Within MS-PBEl, the (100) surface plane of ZnSb2 (No. 14) (9.8 Å thick film) is found to have an ionisation energy of 4.35 eV.
Within DFT-HSE06, CaInAs (No. 129) is found to have an average DOS within approximately ±0.2 eV of the Fermi level of 0.233 states/eV per atom.
Within DFT-r2SCAN, SrMg2PtGe (No. 107) is found to have an average DOS within approximately ±0.4 eV of the Fermi level of 0.411 states/eV per atom.
Mn replacing Cu in 2H-YCuO2 (substituted fraction x = 1/8) was studied in r²SCAN+rVV10 (remark: doubtful: it includes the strain energy of another functional's geometry), where its substitutional energy equals -0.49 eV.
Within vdW-DF3-opt2, Ti2NbSn (No. 63) (remark: doubtful: it includes the strain energy of another functional's geometry) is found to have an E_f of -0.34 eV per atom.
Within PBEsol+DMFT, LiRuO3 (R3c) is found to have a largest screened d-shell local moment in the paramagnetic phase of 0.805 μB, a max. d-shell μ_inst of 1.854 μB and a quasiparticle mass enhancement 1/Z of 1.816.
FrCsAu6Se4 (No. 12) was studied in PET-MAD-S 1.6 (machine-learned potential), where its bulk elastic modulus equals 13 GPa.
Within MACE-MPA-0 (machine-learned potential), the (100) surface plane of TiMoCu (No. 129) (6.2 Å thick film) is found to have a surface energy of 2.39 J/m^2.